First-principles data

Zr2Sn2SSe7 (space group P3m1) | rev-vdW-DF2 | K$_{0}$: 33 GPa
PtCu$_{6}$ intermetallic (space group I4/mmm, no. 139) | PBEsol | K$_{0}$: 179 GPa
BaZrPd2Sb2 (space group P-3m1) | PBEsol | K$_{0}$: 75 GPa
LaPtPdIn (space group P63mc) | PET-OMAD-S (machine-learned potential) | K$_{0}$: 96 GPa
Al₂TeSSe (space group Cc, no. 9) | PBEsol | K$_{0}$: 24 GPa
HfPd$_{2}$Cu intermetallic (space group Pmmn, no. 59) | PBEsol | K$_{0}$: 185 GPa
half-Heusler CoTiAs | r2SCAN | K$_{0}$: 178 GPa
In$_{2}$Zn$_{2}$Sc$_{2}$YLa (space group P$\bar{4}$m2, no. 115) | r2SCAN | K$_{0}$: 63 GPa
1T'-TaTe2 (space group C2/m) | r²SCAN+D3(BJ) | K$_{0}$: 41 GPa
SrBaGeO$_{4}$ (space group P2$_{1}$/m, no. 11) | MACE-MPA-0 (machine-learned potential) | K$_{0}$: 50 GPa
barium zinc fluoride (Ba$_{4}$Zn$_{3}$F$_{14}$) (space group P$\bar{6}$2m, no. 189) | SevenNet-0+D3(BJ) (machine-learned potential) | K$_{0}$: 63 GPa
francium magnesium sulfide (Fr$_{2}$MgS$_{2}$) (space group Ibam, no. 72) | PET-MAD-S 1.6 (machine-learned potential) | K$_{0}$: 23 GPa
Al$_{4}$In$_{4}$As$_{5}$Sb$_{3}$ (space group Cm, no. 8) | PET-OMAD-S (machine-learned potential) | K$_{0}$: 53 GPa
NbV$_{5}$W$_{4}$ intermetallic (space group P4/mmm, no. 123) | MACE-MPA-0 (machine-learned potential) | K$_{0}$: 248 GPa
Ba$_{2}$PN$_{3}$ (space group P$\bar{1}$, no. 2) | PBEsol | K$_{0}$: 83 GPa
Ba$_{4}$AgIn intermetallic (space group P4/mmm, no. 123) | PET-OMat-S (machine-learned potential) | K$_{0}$: 14 GPa
Pd2AuCu2 (space group Cmcm) | EAM (force field) (remark: doubtful: it relaxed to a cell whose proportions differ from the given one's by over 8%) | K$_{0}$: 150 GPa
TiCoNiCu intermetallic (space group P4mm, no. 99) | PBEsol | K$_{0}$: 193 GPa
SrAuBi$_{2}$ intermetallic (space group P4/nmm, no. 129) | PBEsol | K$_{0}$: 46 GPa
Al$_{4}$GaInSb$_{2}$As$_{4}$ (space group Cm, no. 8) | PET-OMAD-S (machine-learned potential) | K$_{0}$: 58 GPa
Zr$_{3}$CoAl$_{3}$Sn$_{2}$ intermetallic (space group P$\bar{6}$2m, no. 189) | PBEsol | K$_{0}$: 113 GPa
Ca$_{2}$ZnGa$_{6}$ intermetallic (space group C2/m, no. 12) | MACE-MPA-0 (machine-learned potential) | K$_{0}$: 43 GPa
chromium gold selenide (Cr$_{2}$AuSe$_{4}$) (space group Fd$\bar{3}$m, no. 227) | MACE-MPA-0 (machine-learned potential) | K$_{0}$: 60 GPa
GeBiTe$_{3}$ (space group C2/m, no. 12) | PET-OMat-S (machine-learned potential) | K$_{0}$: 29 GPa
Rh$_{3}$Ni$_{2}$CuAl$_{6}$ intermetallic (space group C2/m, no. 12) | PBEsol | K$_{0}$: 184 GPa
indium chloride (InCl$_{3}$) (space group C2/m, no. 12) | HSE06+D3 | K$_{0}$: 13 GPa
Sn$_{6}$S$_{2}$SeTe$_{3}$ (space group C2/m, no. 12) | PBEsol | K$_{0}$: 53 GPa
Rb2Na3Br5 (space group C2/m) | PBEsol | K$_{0}$: 17 GPa
Au4InSi (space group P-1) | PBEsol | K$_{0}$: 68 GPa
hafnium chromium nitride (Hf$_{4}$CrN$_{4}$) (space group I4/m, no. 87) | SevenNet-l3i5 (machine-learned potential) | K$_{0}$: 188 GPa
helvine (Mn$_{4}$Be$_{3}$Si$_{3}$O$_{12}$S) | r2SCAN (remark: not the ground state) | K$_{0}$: 126 GPa; vs measured: bulk modulus 111 GPa (helvite, single crystal, single-crystal compression)
PdPt2Al (space group P4/mmm) | PBEsol | K$_{0}$: 233 GPa